{"formula": "KCuHfS3", "sg": "Cmcm", "case": "V_Cu^{0}, 36-site supercell", "xc": "r2SCAN", "remark": "doubtful: the moment doesn't fit the electron count, so bands are partly filled on this k-mesh", "net spin moment of the cell [μB]": 0.609, "largest spin moment on one atom [μB]": 0.070}
{"formula": "ordered AlAs0.8Sb0.2", "sg": "Cm", "case": "V_Sb^{0}, 50-site supercell", "xc": "LDA", "remark": "doubtful: the moment doesn't fit the electron count, so bands are partly filled on this k-mesh", "net spin moment of the cell [μB]": 0.747, "largest spin moment on one atom [μB]": 0.041}
{"formula": "orthorhombic perovskite potassium metaniobate", "case": "Ge_Nb, site fraction 1/8", "xc": "HSE06", "remark": "doubtful", "net spin moment of the cell [μB]": 1}
{"formula": "chalcopyrite CuGaS2", "sg": "I-42d", "case": "Hf substituting for Cu, 1 in 8", "xc": "LDA", "remark": "doubtful", "net spin moment of the cell [μB]": 1.063}
{"formula": "yttrium monoaluminate (YAlO3)", "sg": "Pnma", "case": "Ta_Y, site fraction 1/8", "xc": "PBEsol", "net spin moment of the cell [μB]": 2, "largest spin moment on one atom [μB]": 1.017}
{"formula": "chalcopyrite AgGaSe2", "sg": "I-42d", "case": "Te substituting for Ga, 25% Te", "xc": "PBEsol", "net spin moment of the cell [μB]": 0.914, "largest spin moment on one atom [μB]": 0.230}
{"formula": "LaTaO4", "sg": "Cmc21", "case": "Ir substituting for Ta, 1 in 4", "xc": "PBEsol", "net spin moment of the cell [μB]": 2}
{"formula": "α-gallium sesquioxide", "case": "Cu_Ga, site fraction 1/16", "xc": "MGGAC", "net spin moment of the cell [μB]": 2.004, "largest spin moment on one atom [μB]": 1.039}
{"formula": "wolframite-type ScNbO4", "sg": "P2/c", "case": "Ce substituting for Sc, 1 in 4", "xc": "PBEsol+SOC", "net spin moment of the cell [μB]": 0.931, "largest spin moment on one atom [μB]": 0.663, "largest orbital moment on one atom, in size [μB]": 0.645}
{"formula": "LiLuTe2", "sg": "P-3m1", "case": "V_Te^{0}, 36-site supercell", "xc": "PBEsol", "remark": "doubtful: the moment doesn't fit the electron count, so bands are partly filled on this k-mesh", "net spin moment of the cell [μB]": 0.911, "largest spin moment on one atom [μB]": 0.064}
{"formula": "RbKFe2Se4", "sg": "C2", "case": "Ni_Fe (site 2 of 2), site fraction 1/8", "xc": "r2SCAN", "net spin moment of the cell [μB]": 2, "largest spin moment on one atom [μB]": 3.415}
{"formula": "stannite-type copper cadmium tin sulphide", "case": "Ge_S, site fraction 1/16", "xc": "r2SCAN+D3(BJ)-ATM", "remark": "doubtful: the moment doesn't fit the electron count, so bands are partly filled on this k-mesh", "net spin moment of the cell [μB]": 0.667, "largest spin moment on one atom [μB]": 0.124}
{"formula": "red lead (Pb3O4)", "case": "Cu_Pb (3-fold site), site fraction 1/12", "xc": "r2SCAN+rVV10", "net spin moment of the cell [μB]": 1, "largest spin moment on one atom [μB]": 0.641}
{"formula": "Sr4Ti4O11", "sg": "Pmm2", "case": "neutral O vacancy (site 5 of 5), 38-atom cell", "xc": "optB88-vdW", "remark": "doubtful", "net spin moment of the cell [μB]": 2.505}
{"formula": "β-CuCNS", "sg": "P63mc", "case": "Sn_S, site fraction 1/8", "xc": "r2SCAN", "remark": "doubtful", "net spin moment of the cell [μB]": 0.250, "largest spin moment on one atom [μB]": 0.025}
{"formula": "CdHgZn4S6", "sg": "P3m1", "case": "neutral H interstitial, 36-atom cell", "xc": "PBEsol", "remark": "doubtful: the moment doesn't fit the electron count, so bands are partly filled on this k-mesh", "net spin moment of the cell [μB]": 0.875, "largest spin moment on one atom [μB]": 0.099}
{"formula": "K2NiF4-type distrontium titanate", "case": "Sc_Sr, site fraction 1/10", "xc": "HSE06", "remark": "doubtful", "net spin moment of the cell [μB]": 0.500, "largest spin moment on one atom [μB]": 0.104}
{"formula": "delafossite AgAlO2", "sg": "R-3m", "case": "As substituting for O, 1 in 14", "xc": "vdW-DF2", "net spin moment of the cell [μB]": 0.999, "largest spin moment on one atom [μB]": 0.331}
{"formula": "SnTeS4", "sg": "Pmn21", "case": "Ga_Te, site fraction 1/4", "xc": "LDA", "remark": "doubtful", "net spin moment of the cell [μB]": 0.000, "largest spin moment on one atom [μB]": 0.000}
{"formula": "InNH5OF4", "sg": "P-1", "case": "V_H^{0} (site 2 of 5), 24-site supercell", "xc": "PBEsol+D3(BJ)", "net spin moment of the cell [μB]": 1, "largest spin moment on one atom [μB]": 0.512}
{"formula": "pyrochlore calcium pyrotantalate", "case": "Pt_Ca, site fraction 1/8", "xc": "HSE06", "net spin moment of the cell [μB]": 2}
{"formula": "K8BC7", "sg": "P1", "case": "middle dopant pair", "xc": "r2SCAN", "net spin moment of the cell [μB]": 2, "largest spin moment on one atom [μB]": 0.170, "interaction energy of the pair (negative for attraction) [eV]": -0.005}
{"formula": "LiCd2AlSe4", "sg": "I-4", "case": "Ni_Al, site fraction 1/5", "xc": "r2SCAN+rVV10", "net spin moment of the cell [μB]": 3, "largest spin moment on one atom [μB]": 1.532}
{"formula": "orthorhombic copper metagermanate", "sg": "Pmma", "case": "Sb_Ge, x_Sb = 25%", "xc": "rVV10", "remark": "not the ground state; doubtful: the moment doesn't fit the electron count, so bands are partly filled on this k-mesh", "net spin moment of the cell [μB]": 3.124, "largest spin moment on one atom [μB]": 0.543}